When an O atom (bonded to 2 In, 1 Ga and 1 Zn; 3.53 Å from the defect) at an O vacancy (charge +2; the missing O was bonded to 2 In and 2 Zn; nearest metals In at 2.0 Å, Zn at 2.5 Å, In at 2.6 Å, Zn at 3.1 Å and Zn at 3.3 Å) in low-density a-InGaZnO<sub>4</sub> (ρ = 5.53 g/cm³) is calculated with HSE06 on r2SCAN geometries (remark: such values missed their lab check; a learned potential made the glass; includes a lasting rearrangement of the glass), the ¹⁷O NMR quadrupolar coupling parameter C_Q is -1.62 MHz.